{"compound": "Zn4Se3S", "space_group": "P-43m", "system": "As on Se's site", "method": "r²SCAN, against HSE06's band edges", "defect's deepest level, from the nearer band edge [eV]": 0.80, "defect's acceptor level, above the valence-band top [eV]": 0.80, "peak energy of the acceptor's emission [eV]": 1.48}
{"compound": "CsSbSe₂", "space_group": "C2/c, no. 15", "system": "Sn on the Sb site (Sn_Sb)", "method": "r²SCAN, against HSE06's band edges", "defect's deepest level, from the nearer band edge [eV]": 1.13, "defect's acceptor level, above the valence-band top [eV]": 1.18}
{"compound": "ordered AgIn₀.₅Al₀.₅O₂", "space_group": "P3̄m1, no. 164", "system": "Cd on the In site (Cd_In)", "method": "r²SCAN, against HSE06's band edges", "defect's deepest level, from the nearer band edge [eV]": 0.19, "dopant acceptor level above the valence-band top [eV]": 0.19}
{"compound": "CdBe4Te5", "space_group": "P-4m2", "system": "interstitial H", "method": "r²SCAN+rVV10, against HSE06's band edges", "defect's deepest level, from the nearer band edge [eV]": 0.58, "defect's donor level, below the conduction-band bottom [eV]": 1.72, "defect's acceptor level, above the valence-band top [eV]": 0.58, "formation energy of interstitial H⁺ at the valence-band top [eV]": 1.42}
{"compound": "Te₄O₉", "space_group": "R3̄, no. 148", "system": "Sb on the Te site (Sb_Te)", "method": "r²SCAN+rVV10, against HSE06's band edges", "defect's deepest level, from the nearer band edge [eV]": 1.65, "defect's donor level, below the conduction-band bottom [eV]": 2.01, "dopant acceptor level above the valence-band top [eV]": 1.65}
{"compound": "BAs (boron arsenide)", "space_group": "P6₃mc, no. 186", "system": "H in an interstitial position (Hᵢ)", "method": "r²SCAN+rVV10, against HSE06's band edges", "defect's deepest level, from the nearer band edge [eV]": 0.92, "defect's donor level, below the conduction-band bottom [eV]": 1.26, "defect's acceptor level, above the valence-band top [eV]": 0.92, "formation energy of interstitial H⁺ at the valence-band top [eV]": 2.44}
{"compound": "Al2WO6", "space_group": "P42/mnm", "system": "interstitial Cu", "method": "r²SCAN, against HSE06's band edges", "defect's deepest level, from the nearer band edge [eV]": 0.89}
{"compound": "LaIrO₃", "space_group": "Pnma, no. 62", "system": "Ca on the La site (Ca_La)", "method": "r²SCAN, against HSE06's band edges", "defect's deepest level, from the nearer band edge [eV]": 0.19, "defect's acceptor level, above the valence-band top [eV]": 0.19}
{"compound": "Na3Li3Sb2", "space_group": "P-3m1", "system": "interstitial H", "method": "r²SCAN+rVV10, against HSE06's band edges", "defect's deepest level, from the nearer band edge [eV]": 0.30, "defect's donor level, below the conduction-band bottom [eV]": 1.10, "defect's acceptor level, above the valence-band top [eV]": 0.30, "formation energy of interstitial H⁺ at the valence-band top [eV]": 1.01}
{"compound": "Sr₃Te₂Br₂", "space_group": "R3̄m, no. 166", "system": "Rb on the Sr site (Rb_Sr)", "method": "r²SCAN+rVV10, against HSE06's band edges", "defect's deepest level, from the nearer band edge [eV]": 0.48, "defect's acceptor level, above the valence-band top [eV]": 0.48, "defect's classical barrier to capture [eV]": 1.24, "peak energy of the acceptor's emission [eV]": 1.84}
{"compound": "Be₂Al₅Si₂As₉", "space_group": "C222₁, no. 20", "system": "Ga on the Si site (Ga_Si)", "method": "r²SCAN, against HSE06's band edges", "defect's deepest level, from the nearer band edge [eV]": 0.08, "Ga's acceptor level above the valence-band top [eV]": 0.08}
{"compound": "CuC₂N₃ (copper(I) dicyanamide)", "space_group": "Cmcm, no. 63", "system": "B on the C site (B_C)", "method": "r²SCAN+rVV10, against HSE06's band edges", "defect's deepest level, from the nearer band edge [eV]": 1.66, "defect's donor level, below the conduction-band bottom [eV]": 2.77, "dopant acceptor level above the valence-band top [eV]": 1.66}